AMSET without the carriers' screening of phonons (r2SCAN's bands fitted to HSE06's, with spin-orbit coupling) gives tetragonal CdSbP [No. 91] (temperature: 600, bands: hse06, carriers: electrons, doping: 19) an electron POP scattering rate at 600 K (undoped crystal) of 61.0 per ps and a thermoelectric power from AMSET for 10¹⁹ electrons/cm³ at 600 K of -267 μV/K.